Simulation summary

BiSbNb2O8 (P-1) was studied in r²SCAN, where its computed band gap equals 2.9 eV.
VNi (#123) was studied in SOGGA11, where its computed band gap equals 0.0 eV.
Within M08-SO, InAlS3 (#160) (+2.25% biaxial strain in the (0001) plane) is found to have a computed band gap of 4.9 eV.
Within HSE06, Rb2SeI4 (#139) (on the lattice of K2SeI4) is found to have a computed band gap of 2.5 eV.
Within HSE06, ordered In0.25Ga0.75P (#156) is found to have a computed band gap of 1.7 eV.
monoclinic Ga2S3 (#9) was studied in r²SCAN+D4, where its computed band gap equals 2.3 eV. In the lab, it shows an optical gap of 3.44 eV (α, monoclinic).
Mg3Hg5S6Se2 (#156) was studied in HISS, where its computed band gap equals 0.9 eV.
Within DD-RSH-CAM, Al2Si2O7 (#12) is found to have a computed band gap of 9.7 eV.
Within HSE12, cubic Nb3Sn is found to have a computed band gap of 0.0 eV. As measured, it has a band gap of 0 eV (A15, a metal, no gap).
LaInGe (P3m1) was studied in PBEsol, where its computed band gap equals 0.0 eV.
MgScZnPt (#99) was studied in PBEsol, where its computed band gap equals 0.0 eV.
Within PBEsol+SOC, Ca5VO6 (C2/m) (-2% uniaxial strain along [010]) (remark: not the ground state) is found to have a computed band gap of 0.5 eV.